First-principles data

Calculations on ScHf2Si2 (P4/mbm) with HSE06 yield a DOS within ~0.2 eV of EF of 0.662 states/eV per atom.
Calculations on Co4Ni3 (1 1 0) (Immm) (6.0 Å thick) with PBEsol yield a DOS within ~0.2 eV of EF of 1.123 states/eV per atom, an electron spin polarization in an energy window around EF of -73.02 % and a largest atomic spin magnetic moment of 1.784 μB.
Calculations on ZrPS (P4/nmm) with r2SCAN yield a DOS within ~0.2 eV of EF of 0.299 states/eV per atom.
Calculations on Mg3Ge2 (1 0 0) (P4_32_12) (8.0 Å thick) with r2SCAN yield a DOS within ~0.2 eV of EF of 0.142 states/eV per atom.
With r2SCAN, we obtain for TiAu9 (0 1 0) (C2/m) (8.0 Å thick) a DOS within ~0.2 eV of EF of 0.572 states/eV per atom.
Calculations on ZrNiSi (1 0 0) (Imm2) (3.9 Å thick) with r2SCAN yield a DOS within ~0.2 eV of EF of 1.018 states/eV per atom.
Calculations on the (10-10) surface of ScRuIn (P-62m) (4.4 Å film) with HSE06 yield a DOS within ~0.2 eV of EF of 0.515 states/eV per atom.
Calculations on RhGa3 (1 0 0) (P4_2/mnm) (6.5 Å thick) with HSE06 yield a DOS within ~0.2 eV of EF of 0.370 states/eV per atom.
With HSEsol, we obtain for Hf2ZrNbN4 (1 0 0) (I-4m2) (4.5 Å thick) a DOS within ~0.2 eV of EF of 0.337 states/eV per atom.
Calculations on PdIn2 (1 0 0) (Fddd) (8.2 Å thick) with PBEsol yield a DOS within ~0.2 eV of EF of 0.410 states/eV per atom.
With HSE06, we obtain for Ta6Mo5Co (0 0 1) (Immm) (20.2 Å thick) a DOS within ~0.2 eV of EF of 0.492 states/eV per atom.
Calculations on Sr3Au4Al2 (0 1 0) (C2/m) (4.6 Å thick) with HSE06 yield a DOS within ~0.2 eV of EF of 0.479 states/eV per atom.
Calculations on the (100) surface of BaLaSi2 (Cmcm) (4.6 Å film) with r²SCAN+rVV10 (remark: doubtful) yield a DOS within ~0.2 eV of EF of 0.786 states/eV per atom.
With optB86b-vdW, we obtain for a slab cut parallel to the (100) plane of Rh2Ge (film thickness ~11 Å) a DOS within ~0.2 eV of EF of 0.881 states/eV per atom.
Calculations on PtPd3 (11-20) (P-6m2) (4.1 Å thick) with TASK yield a DOS within ~0.2 eV of EF of 2.062 states/eV per atom.
Calculations on the (010) surface of Mg2Si (Pnma) (4.2 Å film) with LDA yield a DOS within ~0.2 eV of EF of 0.088 states/eV per atom.